crystal, symmetry, case, theory, remark, result
GeSi5Sn4, "R3m, No. 160", at 4 GPa, GGA-PBEsol, -, minimum optical phonon frequency ω_min at the Γ point (imaginary modes negative) 34.13 cm-1
KMg4PAs2, P4/mmm, -, PET-MAD-S 1.6+D3(BJ) (machine-learned potential), -, enthalpy of formation -0.81 eV atom⁻¹
AuInNi, "Imma, No. 74", -, LDA (VWN), -, "near-Fermi-level density of states (DOS, window half-width ≈ 0.2 eV) 0.467 states/eV per atom"
Sr2GeO4 (strontium orthogermanate), "P2_1/c, No. 14", -, RS-DDH, -, calculated VBM–CBM gap 6.80 eV
Ba4PPt, "P2/m, No. 10", +0.5% biaxial strain in the (010) plane, HSE, -, "near-Fermi-level density of states (DOS, window half-width ≈ 0.2 eV) 0.526 states/eV per atom"
MgS5Zn4, "R-3m, No. 166", -, GGA-PBEsol, -, G_VRH 49.15 GPa; modulus of elasticity (Hill average) 125.6 GPa; C11 165.0 GPa; C12 62.45 GPa; C13 55.93 GPa; C33 170.8 GPa
AuBi3Ni, "P2_1/m, No. 11", -, GGA-PBEsol, -, "near-Fermi-level density of states (DOS, window half-width ≈ 0.2 eV) 0.452 states/eV per atom"
Ga2GeO4, "Ama2, No. 40", +2% biaxial strain in the (010) plane, r²SCAN, without LO-TO splitting, maximum zone-center phonon frequency (no LO-TO splitting) 877 cm-1